First-principles data

Q: What does PBE give for the C₂HfTa (110) surface (No. 123) (4.6 Å film)?
A: The specific surface energy is 1.8 J m-2.